Computed values

compound; system; method; remark; harmonic frequency ω [cm⁻¹]
hydroxylated (-111) surface of monoclinic HfO2 with 2.3 terminal OH/nm² and 2.3 bridging OH/nm²; "band of the antisymmetric Hf-O stretch of O bonded to four Hf (mixed with the skeletal bend at Hf bonded to two Cl and three O; skeletal bend at Hf bonded to six O; one mode per cell) at the reacting site before the step (O)2HfCl2* + H2O → (O)2HfCl(OH)* + HCl (earlier: HfCl4 binds at O-H and loses Cl as HCl, then the grafted group loses Cl as HCl to another O-H), cell covering 1.3 square nanometres"; rev-vdW-DF2; "such values missed their lab check in r2SCAN+rVV10; less sure, as it couples to atoms that were held"; 544